Calculated properties

Crystal; Space group; expt.; Functional; Remark; Formation enthalpy [eV/atom]
Pd2Cd3; P-3m1, #164; -; LAK; -; -0.34
NiSe6Br2; P-1, #2; -; vdW-DF; -; -0.20
NaBSiS4; I-4; -; r2SCAN; -; -0.81
LaCuGa2Al; Imm2, #44; -; r2SCAN; -; -0.60
SiC; P63/mmc, #194; SiC (β, cubic, F-43m): formation enthalpy -65.3 kJ/mol (298 K); LDA; -; 0.47
Tl2Se3; C2/c, #15; -; PBEsol; -; -0.02
Sc2B3N5; Imm2, #44; -; MACE-MPA-0 (machine-learned potential); -; -1.11
ordered In0.5Al0.5As0.75Sb0.25; Cm, #8; -; r2SCAN; -; -0.43
Al8PAs5Sb2; R3m; -; r2SCAN; -; -0.51
ScInS2; P63/mmc, #194; -; HSE06; -; -1.47
AgH4MoNS4; I-4; -; rVV10; -; -0.44
W2IrPt; P4/mmm; -; HSE06; -; -0.29
ZrTaRu; I4mm; -; HSE06; doubtful: it includes the strain energy of another functional's geometry; -0.52
Ba2Zn2O2SeTe; P3m1, #156; -; optB88-vdW; doubtful: it includes the strain energy of another functional's geometry; -1.87
CrTe2; Pa-3, #205; -; r2SCAN+rVV10; -; -0.32
AgZn2; P-3m1, #164; -; LDA; doubtful: it includes the strain energy of another functional's geometry; 0.00
LaCu2BiO2Se2; P4mm, #99; -; PBEsol; -; -1.36
ordered Ge0.6Sn0.4Se0.2Te0.8; I4mm, #107; -; r2SCAN+SOC; -; -0.08
Mg3Si2; P4/mbm, #127; -; BEEF-vdW; -; -0.02
Bi3SbGe2O10; P1; -; r2SCAN+D3(BJ); doubtful: it includes the strain energy of another functional's geometry; -1.56
ScHf3Ti2; P-62m; -; PBEsol; -; 0.03
SrAu2Zn; R-3m; -; HSE06; -; -0.55
Cd7Se5Te2; R-3m, #166; -; PBEsol; -; -0.41
Ta2WMoP4; P-6m2; -; PBEsol; -; -0.81